DFT results

zinc-blende BP (F-43m), -2.4% biaxial strain in the (001) plane; PBEsol+D3(BJ); hole effective mass (harmonic mean over directions) 0.270 m_e; strain energy per atom 17.20 meV per atom; mean in-plane stress (negative in compression) -10.41 GPa